Calculated properties

Q: What does MACE-MPA-0+D3(BJ) (machine-learned potential) give for scandium zinc indium oxide (ScZnInO4) (R3m, #160) ((0001) biaxial strain, ε∥ = +2%, ε⊥ = 0)?
A: The strain energy is 11.03 meV atom⁻¹ and the mean in-plane stress σ∥ (positive = tensile) is 6.558 GPa.